PET-OMat-S (machine-learned potential) gives CdIn4P4Se (R3m) an elastic stiffness coefficient c44 of 23.45 GPa, a Poisson's ratio νH in the Hill approximation of 0.287, a longitudinal wave velocity of the polycrystalline aggregate of 4.393 km s⁻¹, a transverse sound velocity vt of the polycrystalline aggregate of 2.399 km s⁻¹ and a Debye temperature (elastic) of 265.3 K.